HfTi3CN3 [R3m, #160], +3% biaxial strain in the (0001) plane / r2SCAN / lattice constant a 3.165 Å / lattice constant c 29.46 Å / density 7.334 g/cm³ / mean distance to the nearest neighbour 2.180 Å / shortest distance from N to its first shell of neighbours 2.145 Å / longest distance from N to its first shell of neighbours 2.252 Å